Calculated properties

We ran r²SCAN on Si: silicon with 3 B added and 2 Si removed, in charge state −1, structure 1fcb0b and found that its E_rel (start = 0) is -1.11 eV.